Simulation summary

When CeCsTe2 [R-3m] is calculated with r²SCAN+rVV10 shifted to the HSE06 gap, the theoretical energy difference ΔE (absorption onset minus band gap) is 1.20 eV, the energy at which direct absorption first reaches 10 per micrometre is 3.60 eV, the optical absorption coefficient for vertical transitions at a wavelength of 589 nm is 0.00 per μm and the maximum theoretical PV efficiency for a 0.5-micrometer-thick absorber (direct absorption only) is 6.1 %.
When Cs2O2Br [C2/m] is calculated with r²SCAN+rVV10 shifted to the HSE06 gap, the theoretical energy difference ΔE (absorption onset minus band gap) is 1.51 eV, the energy at which direct absorption first reaches 10 per micrometre is 6.55 eV, the optical absorption coefficient for vertical transitions at a wavelength of 589 nm is 0.00 per μm and the maximum theoretical PV efficiency for a 0.5-micrometer-thick absorber (direct absorption only) is 0.3 %.